formula, symmetry, case, functional, remark, result
BiAsS3, Pnma, "(001) surface, 13.0 Å film", r2SCAN+rVV10, -, E_surf 0.30 J m⁻²
Al₃Rh₄Ti, P4/mmm, "neutral aluminum monovacancy (site 3 of 3), 32 atoms per supercell", r2SCAN+rVV10, -, electronic density of states near the Fermi level (within about 0.4 eV) 0.339 states/eV per atom
HgZn3S4, R3m, "neutral Hg-on-Zn antisite (site 2 of 6), 48-atom cell, from the pure elements", hybrid DFT (HSE06), -, formation enthalpy 1.49 eV
cubic FeBaO₃, Pm3̄m, "cesium at the barium position, substitution level 1/8", DFT (LDA), doubtful: it includes the strain energy of another functional's geometry, substitution energy E_sub 5.34 eV